Calculated properties

1. AlLiMg₂S₄ (space group I4̄2m): r2SCAN modulus of rigidity (G) 22 GPa, Young's modulus of elasticity 59 GPa
2. Ge₂HfN₄ (space group P3̄m1): r2SCAN+rVV10 modulus of rigidity (G) 93 GPa, Young's modulus of elasticity 223 GPa
3. Be₄CuFO₄ (space group R3̄m): r2SCAN+U modulus of rigidity (G) 110 GPa, Young's modulus of elasticity 276 GPa
4. Li2PtSi (space group F-43m): r2SCAN modulus of rigidity (G) 52 GPa, Young's modulus of elasticity 136 GPa